Simulation summary

Ti2AlC (titanium aluminum carbide) in No. 194, N_i diffusion / PBEsol on rescaled r2SCAN geometries (remark: not checked against measurements; reaching this path from the most stable site may cost more) / migration energy for three-dimensional diffusion excluding zero-point energy: 3.36 eV / migration energy Em for three-dimensional diffusion including r2SCAN ZPE: 3.32 eV